First-principles data

| formula | space group | functional | remark | formation energy [eV/atom] |
|---|---|---|---|---|
| monoclinic wolframite scandium niobate | - | GAM | doubtful: it includes the strain energy of another functional's geometry | -2.66 |
| In5As2Sb3 | Imm2 | PBEsol+D3 | doubtful: it includes the strain energy of another functional's geometry | -0.12 |
| post-perovskite calcium tin oxide | - | mBEEF | doubtful: it includes the strain energy of another functional's geometry | -2.46 |
| Fe2Co5Ge | Pbam | PBEsol | - | -0.08 |